[PBEsol ΔSCF on r²SCAN+rVV10 geometries] bare W(110), C atom (bonded to H, 2 C and Ru, and to W of the surface; one of 2 alike) of intact adsorbed RuCp2, coverage 0.88 per nm² (remark: its lab check passed, but had no case like this; partly dissociated, with a bond stretched by over 18%): core-level C 1s binding energy (from the Fermi level, calibrated to one measured line) = 284.48 eV
[RPBE ΔSCF on r²SCAN+rVV10 geometries] adsorbate-free Cu(111), C atom (bonded to 3 H and C; one of 3 alike) of intact adsorbed tBuNHNH2, coverage 1.14 per nm² (remark: its lab check passed, but had no case like this; the hole is probably overscreened in this small cell): core-level C 1s binding energy (from the Fermi level, calibrated to one measured line) = 285.45 eV
[r²SCAN ΔSCF on r²SCAN+rVV10 geometries] hydroxylated wurtzite ZnO(10-10), with 3.0 terminal OH, 3.0 bridging OH and 3.0 H2O per nm², C atom (in C8H25HfN4; bonded to 3 H and N; one of 8 alike) of reacted Hf(NMe2)4 (turned into C8H25HfN4 (with H from the slab, on O)), coverage 0.75 per nm² (remark: its lab check passed, but had no case like this; other products may be lower): core-level C 1s binding energy (from the vacuum level of the adsorbate-free surface, calibrated to one measured line) = 290.34 eV
[HSE06 ΔSCF on r²SCAN+rVV10 geometries] (010)-oriented β-Ga2O3 with a hydroxylated surface (terminal OH: 5.8 × 10¹⁴ cm⁻², bridging OH: 5.8 × 10¹⁴ cm⁻²), C atom (in C2H6Al; bonded to 3 H and Al; C-Al 2.00 Å) of the adsorbed product of the step O-H* + AlMe3 → O-AlMe2* + CH4, coverage 0.73 per nm² (remark: its lab check passed, but had no case like this; the product may have lower forms): core-level C 1s binding energy (from the vacuum level of the adsorbate-free surface, calibrated to one measured line) = 287.70 eV